First-principles data

| crystal | symmetry | case | observed | theory | remark | result |
|---|---|---|---|---|---|---|
| CsAg$_3$Se$_2$ | C2/m | - | - | r2SCAN+rVV10 | - | modulus of elasticity in shear 14 GPa; E 38 GPa |
| C49 zirconium disilicide | - | - | Young's modulus 262.82 GPa (293 K) | DFT (PBEsol) | - | modulus of elasticity in shear 103 GPa; E 247 GPa |
| Zr5OsIr2 | Amm2 | - | - | r2SCAN meta-GGA | - | modulus of elasticity in shear 48 GPa; E 131 GPa |
| Ca$_2$Hf$_3$O$_8$ | C2/m | copper interstitial (Cu$_\text{i}$) | - | r2SCAN, against HSE06's band edges | - | donor transition level below the conduction band minimum 0.96 eV; acceptor ionization energy 4.87 eV; ionization energy of the deepest defect level, measured from the nearer band edge 2.13 eV |
| Ba$_2$PdGe$_3$ | Fmmm | - | - | r2SCAN meta-GGA | - | calculated density 6.10 g cm⁻³; E$_{compound}$ − E$_{competing}$ phases -10 meV per atom; cohesive energy per atom 4.04 eV atom⁻¹; electronic density of states at the Fermi level N(E$_F$) 0.54 per eV per atom |
| zinc silicate phase II(110) slab | - | - | - | r2SCAN meta-GGA | - | IP 7.93 eV |
| Zr2Nb2C3 | R-3m | - | - | r2SCAN meta-GGA | - | calculated density 7.08 g cm⁻³; E$_{compound}$ − E$_{competing}$ phases 19 meV per atom; cohesive energy per atom 7.54 eV atom⁻¹; electronic density of states at the Fermi level N(E$_F$) 0.24 per eV per atom |
| Sr$_2$GeS$_4$ | Ama2 | - | Sr2GeS4 (monoclinic, P21/m): density 3.56 g/cm³ (calculated from X-ray cell) | r2SCAN meta-GGA | - | calculated density 3.44 g cm⁻³; E$_{compound}$ − E$_{competing}$ phases -45 meV per atom; cohesive energy per atom 4.39 eV atom⁻¹ |
| Cu$_2$HgGeTeSe$_3$ | Cm | - | - | the study of doping limits (r2SCAN+rVV10, against HSE06's band edges) | - | n-type Fermi-level limit below E$_C$ -0.05 eV; p-type doping limit above the VBM -0.06 eV; minimum of the electron and hole doping limits -0.06 eV |
| NiCoO$_3$ | R$\bar{3}$ | neutral oxygen monovacancy (V$_\text{O}$), oxygen-rich environment | - | r2SCAN meta-GGA | - | formation energy E$_f$ 2.94 eV |
| ZrRuSi(10$\bar{1}$1) slab | P$\bar{6}$2m | - | - | DFT (PBEsol) | - | work function φ 3.71 eV |
| Ti3FeAs2 | P-4m2 | interstitial He | - | r2SCAN meta-GGA | - | He binding energy (one added atom) -3.17 eV; relaxation volume Ω$_{rel}$ of an interstitial helium atom 7.6 Å3; net spin moment change of the simulation cell after inserting one helium atom 0.00 μ_B |
| SnS$_2$ (tin disulfide) | Fd$\bar{3}$m | scandium substitutional on tin (Sc$_\text{Sn}$) | - | the study of a defect (r2SCAN, against HSE06's band edges, with one trapped carrier's self-interaction removed) | - | ΔH$_f$ of the defect at E$_F$ = E$_{VBM}$ + E$_g$/2 in its most favorable growth limit 1.03 eV |
| LiVSiO$_4$ | Cmcm | neutral oxygen monovacancy (v$_\text{O}$) | - | r2SCAN+U | - | change in net magnetic moment per vacancy 0.00 μ_B |
| rhombohedral KNa2GdBr6 | R3 | - | - | an estimate of Ce³⁺'s light (r2SCAN+U ΔSCF and a learned potential's force constants, scaled to measurement) | - | predicted energy of the 5d–4f luminescence of Ce³⁺ 3.41 eV |
| Bi12GaO20 | I23 | - | - | r2SCAN meta-GGA | - | net magnetization 0.00 μB/atom |
| Fe$_5$Co$_4$Ge(31$\bar{2}$) slab | C2/m | - | - | r2SCAN meta-GGA | - | surface energy σ 2.41 J/m2 |
| In$_2$AlAsSe$_3$ | Cm | - | - | r2SCAN+rVV10 | - | average volume per atom 27.2 A^3/atom |
| Mg32Pt16CuSn15 | Fmm2 | - | - | r2SCAN meta-GGA | - | calculated energy band gap 0.00 eV |
| LuVO$_4$ (lutetium orthovanadate) | Cmcm | - | - | HSE06 hybrid DFT | - | formation energy from the elements -3.04 eV atom⁻¹ |
| NaTi$_2$O$_4$(100) slab | Pnma | - | - | r2SCAN meta-GGA | - | work function φ 2.07 eV |
| inverse spinel magnesium orthostannate(110) slab | Imma | - | - | r2SCAN meta-GGA | - | IP 6.02 eV |
| CaMnO3 | Pnma | (100) surface | - | r2SCAN meta-GGA | - | surface energy σ 1.36 J/m2 |
| Sr$_2$Al$_2$O$_5$(310) slab | Ima2 | - | - | r2SCAN meta-GGA | may be polar | surface energy σ 1.87 J/m2 |